DFT-r2SCAN predicts that ThMg2Si2 (P4/mmm) has a net magnetic moment of 0.0 μB/atom.